{"formula": "[Zr(C4H5NO4)(OH)2(H2O)2] (solvent: water)", "case": "pentagonal bipyramidal, singlet, ligand bound by 1 amine N and 2 carboxyl O; ligand, in any protonation state: iminodiacetate", "xc": "B3LYP-D4/C-PCM with 12 explicit outer waters", "mean bond length from Zr to the ligand's carboxyl O [Å]": 2.197, "mean bond length from Zr to the ligand's amine N [Å]": 2.388, "mean bond length from Zr to hydroxide [Å]": 2.036, "mean bond length from Zr to water [Å]": 2.282, "number of hydrogen bonds donated to the outer waters": 6, "number of hydrogen bonds accepted from the outer waters": 7}